Calculated properties

perovskite KMgF$_{3}$, neutral missing Mg atom (VMg), 40-atom supercell by LDA → net spin moment of the cell 1.995 μB, largest spin moment on one atom 0.245 μB
MgZnO2 (R3m), neutral O interstitial, 28-atom cell, from the pure elements by MACE-MPA-0+D3(BJ) (machine-learned potential) → defect formation energy 1.14 eV
rhombohedral InSe (#160), two-dimensional (2D) nanosheet, 1 monolayer by LDA (VWN) → computed smallest direct gap 1.597 eV [experiment: bulk InSe (rhombohedral, R3m): smallest direct gap 1.35 eV]
tetragonal LiSr$_{2}$CoN$_{2}$ (#136), neutral antisite Li on the Co sublattice (LiCo), vs. pure elements, 24 atoms/cell by PBE → defect formation energy 0.36 eV
(11-20) rhombohedral Al$_{5}$P$_{3}$As$_{2}$ surface (#160), thickness t = 4.0 Å by PBE+D3(BJ) → electron affinity 3.74 eV
(010) monoclinic Hf$_{2}$ZrTiN$_{4}$ surface (#12), thickness t = 6.3 Å by r2SCAN → density of states within about 0.2 eV of the Fermi level 0.497 states/eV per atom
(010) monoclinic HfZrO$_{4}$ surface (#14), thickness t = 7.3 Å by LDA → computed smallest direct gap 3.580 eV
trigonal MgCdZnO$_{3}$ (#156) by PBE → lattice constant a 3.365 Å, lattice constant c 8.423 Å
cubic WAl$_{12}$ (#204), neutral H interstitial defect (H$_{i}$), 26-atom supercell by PBEsol → density of states within about 0.4 eV of the Fermi level 0.287 states/eV per atom
hexagonal ReRuB$_{4}$ (#187), neutral missing B atom (VB) (site 1 of 2), 24-atom supercell by LDA → density of states within about 0.4 eV of the Fermi level 0.289 states/eV per atom
LiZn, (111) surface slab, ~11 Å thick, outermost Li replaced by Au by PBE → work function 4.35 eV
zinc-blende GaN (F-43m), (110) surface, 4.8 Å film by PBE → mean distance to the nearest neighbour 1.893 Å, distance between the film's outermost nuclei 3.307 Å, shortest distance between two atoms 1.864 Å